{"formula": "trigonal Mg2Sn7Te10", "sg": "P-3m1, #164", "xc": "r2SCAN meta-GGA", "energy of formation [eV per atom]": -0.4}